1. niobium phosphide (NbP) (P-6m2, no. 187): PBEsol c13 157.8 GPa, c33 414.1 GPa, c44 199.7 GPa, ν (Hill average) 0.249, isotropic aggregate V_P 7.387 km/s, transverse sound velocity v_t of the polycrystalline aggregate 4.272 km/s